amorphous Si₄₀O₄₀N₁₈C₁₀H₁₄ cell representing SiOCN with 11 at.% H, reaction Si-N + H2S → Si-SH + H-N of one molecule with one Si-N bond, at one 1.81 Å bond picked as typical, with the attacked Si bonded to 2 O and 2 N, and the leaving N to 3 Si at angles of 106° and 127° to the bond, with the molecule beside it, before it reacts
functional: r2SCAN+rVV10
remark: the glass is a bond-switching model
net charge on the attacked Si by Bader partitioning: 3.16 e
partial charge (Bader) on the leaving N: -2.30 e
QTAIM charge of the molecule's S atom: 0.06 e
Bader charge on the transferred H atom: -0.02 e

hydrogenated silicon-rich silicon nitride (SRN, a-SiN:H, H atomic fraction 13%) represented by Si₅₂N₅₆H₁₆, reaction Si-N + HBr → Si-Br + H-N of one molecule with one Si-N bond, at one 1.78 Å bond picked for a low transition state, with the attacked Si bonded to 3 N and 1 Si, and the leaving N to 3 Si at angles of 103° and 113° to the bond, in the product
functional: r2SCAN+rVV10
remark: the glass is a bond-switching model; the attacked bond doesn't fully break
net charge on the attacked Si by Bader partitioning: 2.58 e
partial charge (Bader) on the leaving N: -2.04 e
QTAIM charge of the molecule's Br atom: -0.67 e
Bader charge on the transferred H atom: 0.46 e

amorphous Si₄₂C₁₀O₆₄ cell representing H-free SiOC with 9 at.% C, reaction Si-C + HBr → Si-Br + H-C of one molecule with one Si-C bond, at one 1.89 Å bond picked as typical, with the attacked Si bonded to 2 O and 2 C, and the leaving C to 4 Si at angles of 82°, 112° and 120° to the bond, at the transition state
functional: r2SCAN+rVV10
remark: the glass is a bond-switching model
net charge on the attacked Si by Bader partitioning: 3.03 e
partial charge (Bader) on the leaving C: -2.36 e
QTAIM charge of the molecule's Br atom: -0.47 e
Bader charge on the transferred H atom: 0.10 e

hydrogenated amorphous SiCN with 21 atomic percent hydrogen (simulated as Si₄₆N₃₂C₂₆H₂₈), reaction Si-H + HBr → Si-Br + H2 of one molecule with one Si-H bond, at one 1.49 Å bond picked for a low transition state, with the attacked Si bonded to H at 1.49, N at 1.77, C at 2.01 and C at 2.08 Å, and the leaving H to 1 Si, before the molecule comes
functional: r2SCAN+rVV10
remark: the glass is a bond-switching model
net charge on the attacked Si by Bader partitioning: 2.66 e
partial charge (Bader) on the leaving H: -0.67 e